DFT results

Crystal, Space group, System, lab value, Method, Remark, Result
Fe2PtPd5, P4/mmm, -, -, DFT-PBEsol, doubtful, density of states within about 0.2 eV of the Fermi level 0.973 states/eV per atom
Sc3InAlN5, I4mm, +3% biaxial strain in the (110) plane, -, DFT-PBEsol, -, lattice constant a 3.170 Å; lattice constant c 22.90 Å; density 5.009 g/cm³; mean distance to the nearest neighbour 2.136 Å; shortest distance from N to its first shell of neighbours 2.053 Å; longest distance from N to its first shell of neighbours 2.545 Å
monoclinic AlGeSiO6, #3, -, -, MACE-MPA-0 (machine-learned potential), -, lowest optical phonon at the zone centre (negative if imaginary) -35.80 cm⁻¹
cubic aluminium nitride, #225, -1% (111) biaxial strain, "unstrained AlN (P63mc): electronic permittivity = 4.6; unstrained AlN (wurtzite, P63mc): refractive index = 2.2 (300 K)", DFT-PBE, -, mean electronic relative permittivity 4.994; long-wavelength refractive index (mean over directions) 2.235; birefringence (extraordinary less ordinary index) 0.016
rhombohedral Ti3La4O12, #148, -0.75% (0001) biaxial strain, -, DFT-PBEsol, -, mean electron effective mass 1.63 m_e
InGa5N6, Cm, +3% biaxial strain in the (001) plane, -, HSE06@PBE, -, calculated smallest direct gap 2.150 eV
ordered Sn0.5Si0.5S0.5Se1.5, -, "2D slab, in the SnGeSSe3 lattice", -, DFT-HSE06, -, calculated band gap 0.74 eV
Cd2ZnTe3, I-4m2, -, -, PET-OMat-S+D3(BJ) (machine-learned potential), -, volume 32.4 Å³/atom
wurtzite CdSe, P63mc, -, -, DFT-r2SCAN, without LO-TO splitting, highest zone-center phonon frequency 185 cm-1
monoclinic ordered In0.625Ga0.125Al0.25N, #8, -3.6% (001) biaxial strain, -, DFT-r2SCAN, -, calculated band gap 0.92 eV
monoclinic SnCuAg2, #6, -, -, DFT-PBEsol, -, density of states within about 0.4 eV of the Fermi level 0.260 states/eV per atom
willemite-II trisilicon tetranitride, -, -, "Si3N4 (phase not stated): density = 3.187 g/cm³ (polycrystal, CVD, pore-free, 0.4 wt% C and 0.2 wt% O impurities)", DFT-PBE, -, density 3.380 g/cm³; mean distance to the nearest neighbour 1.761 Å; lattice constant a 6.508 Å; mean distance from the Si site to its 4 nearest neighbours 1.761 Å